DFT results

## (010) KCuScTe3 surface (space group #63)
r2SCAN results
work function φ: 2.72 eV

## (11-20) MnCo5Al4 surface (space group #166)
r2SCAN results
work function φ: 4.79 eV

## (011) Hf2ZrIrN surface (space group #63)
r2SCAN results
work function φ: 3.68 eV

## (010) Hf3InN surface (space group #63)
r2SCAN results
work function φ: 4.81 eV

## (01-12) La3Rh7Pd2 surface (space group #166)
r2SCAN results
work function φ: 3.72 eV

## (110) fcc indium surface
r2SCAN+rVV10 results
work function φ: 4.00 eV
experimental value: In (phase not stated): work function 4.12 eV (polycrystal or average over low-index faces)

## (120) SrCo2Ga3 surface (space group #63)
r2SCAN results
work function φ: 3.29 eV

## Sc5Si2S2 (space group Cmce), (100) surface
r2SCAN results
work function φ: 3.39 eV

## (010) Sc2GaP surface (space group #63)
r2SCAN+rVV10 results
work function φ: 3.99 eV

## (110) Li3ZnAl2 surface (space group #11)
r2SCAN results
work function φ: 3.02 eV

## (112) MgNiGe surface (space group #62), nonmagnetic calculation
r2SCAN results
work function φ: 4.19 eV

## CuV2Te4 (space group C2/m), (11-4) surface
r2SCAN results
work function φ: 5.14 eV